First-principles data

compound	system	method	remark	result
interstitial O near the interface of amorphous HfO2 on amorphous Al2O3	3.2 Å into the amorphous HfO2 from interface 2, bonded to 1 Al + 1 Hf + 1 O at charge +2, bonded to 1 Al + 2 Hf at charge -2	r²SCAN	one site in one model; the glass itself may hold the carrier; the same calculation in HSE06 missed its lab check	transition level above valence band of amorphous HfO2 (+1/0) 0.50 eV
Ge_Hf near the a-HfO$_2$/a-SiO$_2$ interface	0.1 Å from interface 2 in a-HfO$_2$, coordinated by 7 O	r²SCAN	one site in one model; a metastable level in HSE06; the glass itself may hold the carrier; includes a wider rearrangement of the stack; involves a charge at which the stack's own anions bond to each other; not converged with the cell's size; the same calculation in HSE06 missed its lab check	transition level above valence band of amorphous HfO2 (+2/+1) 0.83 eV